We ran HSE06 on C substituting for Sb in rhombohedral CdAlSbTe (space group R3m, rhombohedral) and found that its (0/−) CTL above the VBM is 0.05 eV and its (0/−) CTL below the CBM is 1.73 eV.
When a vacant N site in monoclinic Ca4SiN4 (space group P21/c, monoclinic) (on the 4e position, fractional coordinates 0.4, 0.53, 0.6) is calculated with DD-RSH-CAM (remark: further charges may be stable), the (3+/2+) CTL above the VBM is 0.63 eV, the (3+/2+) CTL below the CBM is 2.29 eV, the (2+/+) CTL above the VBM is 1.48 eV and the (2+/+) CTL below the CBM is 1.45 eV.
We ran HSE06 on interstitial H in PbUO2(SeO3)2 (space group Pmc21) and found that its (+/0) CTL above the VBM is 1.76 eV and its (+/0) CTL below the CBM is 1.79 eV.
When a Hg-on-Cu antisite in tetragonal Cu2HgSnTe4 (space group I-42m, tetragonal) is calculated with r2SCAN+rVV10 with HSE06 band edges (remark: further charges may be stable), the (+/0) CTL above the VBM is 0.38 eV and the (+/0) CTL below the CBM is 0.01 eV.